Computed values

crystal, space group, theory, ΔE_f [eV per atom], experiment
B2 OsSi, -, r²SCAN, -0.35, "OsSi (P213): formation enthalpy -65.2 kJ/mol, or -0.338 eV/atom (298 K)"
Na3Bi2SbSe6, "C2/m, no. 12", r2SCAN+rVV10, -0.82, -
CeYN2, "R-3m, no. 166", r²SCAN, -1.81, -
V3O4, "I41md, no. 109", r2SCAN+U, -2.41, -
Mg3BeTe4, "I-42m, no. 121", r²SCAN, -0.88, -
W5TcAs12, "P-1, no. 2", r²SCAN, -0.08, -
Hf3Ti3N5, "Cm, no. 8", r²SCAN, -1.76, -
Li2In, "P-3m1, no. 164", r²SCAN, -0.33, -
Ca2Nb3Ge4, "P41212, no. 92", r²SCAN, -0.57, -
KSn2I4Br, "Cmcm, no. 63", r2SCANh, -0.86, -
Ca2MgCo2Si2, I4/mmm, r2SCAN+rVV10, -0.43, -
SmYGe2, "Pmn21, no. 31", r²SCAN, -0.97, -
Mg2Al2Te2Se3, "P-3m1, no. 164", r2SCAN+rVV10, -1.04, -
Mg2Al7, "P-31m, no. 162", r²SCAN, 0.03, -
In6As2Se5S, Cm, r2SCAN+rVV10, -0.59, -
ReIrAl3, P3m1, r²SCAN, -0.35, -
Nd6CO7, "P312, no. 149", r²SCAN, -2.90, -
Al5Zr16N12, "Pmma, no. 51", r²SCAN, -1.54, -
GdAgHg6Cd4Te4Se8, "P1, no. 1", r2SCAN+rVV10, -0.47, -
Sc2SbSe, Fd-3m, r²SCAN, -1.46, -
Ga2HfO5, "Cmcm, no. 63", r²SCAN, -2.64, -
Fe5Pt4, "C2/m, no. 12", r²SCAN, -0.21, -
Hf3Pb2C2, R-3m, r²SCAN, -0.66, -
ZnBe4S5, "I-4, no. 82", r²SCAN, -1.17, -
Ba3Ti2Nb2O12, "R3m, no. 160", HSE06, -3.05, -
MgGa2SiN4, Pmn21, r²SCAN, -1.00, -
ordered In1.5Al0.5S3, "I41/amd, no. 141", r2SCAN+rVV10, -0.88, -
KSr5Cr8P8, Amm2, r2SCAN+rVV10, -0.75, -
InN, "P42/mnm, no. 136", r2SCAN+rVV10, -0.10, InN (P63mc): formation enthalpy -4.8 kcal/mol (298 K)
GaTa4Se9, "P3m1, no. 156", r2SCAN+rVV10, -0.71, -
AuSbP2F12, "Cmce, no. 64", HSE06+D3, -2.30, -
Cu2BeSnS4, "I-4, no. 82", r²SCAN, -0.63, -